First-principles data

compound & space group & case & expt. & theory & valence band maximum below the vacuum level [eV] \\
\hline
15R-ZnS & R3m & (11-20) surface & ZnS (phase not stated): ionisation energy 7.5 eV (photothreshold) & DFT (r2SCAN) & 6.39 \\